When BiPbRb [P6$_{3}$mc, No. 186] is calculated with HSE06, the conduction-band effective mass is 1.95 m_0. We ran MGGAC on Ga$_{2}$Sc$_{3}$N$_{5}$ [I$\bar{4}$m2, No. 119] and found that its conduction-band effective mass is 0.83 m_0. When Al$_{4}$CO$_{4}$ [Cmc2$_{1}$, No. 36] (shear strain of +6.75% between the [010] and [100] directions) is calculated with LDA, the conduction-band effective mass is 0.39 m_0. When Pb$_{2}$CaTe$_{3}$ [Immm, No. 71] (-1% strain applied along the [010] axis) is calculated with r2SCAN, the conduction-band effective mass is 0.17 m_0. We ran r2SCAN on Rb$_{6}$OSe$_{2}$ [P$\bar{3}$m1, No. 164] and found that its conduction-band effective mass is 0.32 m_0. When RhBaRbF$_{6}$ [F$\bar{4}$3m, No. 216] is calculated with MN15-L, the conduction-band effective mass is 1.40 m_0. We ran r²SCAN+D3(BJ) on InHgTeI [P3m1, No. 156] (under biaxial strain of +0.8% in the (0001) plane) and found that its conduction-band effective mass is 0.14 m_0. We ran PBEsol+D3(BJ) on C14H18Ag2Cl4N2 [C2/m] (remark: doubtful) and found that its conduction-band effective mass is 1.65 m_0. We ran MS-PBEl on AlLiO$_{2}$ [P6$_{3}$/mmc, No. 194] and found that its conduction-band effective mass is 0.47 m_0. When WMoSSe3 [Pm] (-0.8% uniaxial strain along [010]) is calculated with rev-vdW-DF2 (remark: doubtful), the conduction-band effective mass is 0.63 m_0. When YAlB2O6 [R-3] is calculated with HSE06, the conduction-band effective mass is 1.39 m_0. When CF$_{2}$OS [P2$_{1}$/c, No. 14] is calculated with r²SCAN+D3(BJ), the conduction-band effective mass is 3.28 m_0. When SrCd2Br6 [C2/m] is calculated with PBEsol, the conduction-band effective mass is 0.33 m_0. When Mg2PbCl6 [P-31m] (+3% biaxial strain in the (0001) plane, other dimensions held) is calculated with PBEsol (remark: doubtful), the conduction-band effective mass is 0.85 m_0. When Ba$_{5}$As$_{2}$OTe [P4/mmm, No. 123] is calculated with PBEsol, the conduction-band effective mass is 0.25 m_0. We ran rVV10 on C$_{8}$H$_{4}$P$_{2}$ [P2$_{1}$/c, No. 14] (remark: doubtful: it relaxed to a cell whose proportions differ from the given one's by over 8%) and found that its conduction-band effective mass is 1.44 m_0.